At the r2SCAN+D3(BJ) level, Sc on the Zr site in Ruddlesden-Popper Ba₂ZrO₄ (I4/mmm) (1 in every 5 substituted) shows a theoretical widest gap in the density of states around EF of 3.736 eV and a theoretical energy gap between occupied and unoccupied states of 0.000 eV.

According to r2SCAN+SOC, Hf on the Ta site (next to 8 Ta) in Ta₇Mo (Cmmm) (dopant: Hf, 3.57%) has a N(E) within ~0.4 eV of EF of 1.174 states/eV per atom.

According to r²SCAN, Ta substituting for Zr in Hf3ZrBi2P2 (P3m1) (1 in 4) has a N(E) within ~0.4 eV of EF of 0.267 states/eV per atom.

At the PET-OMat-S (machine-learned potential) level, Ru3CuNiAl5 (Pm) shows a ΔEf of -0.64 eV atom⁻¹.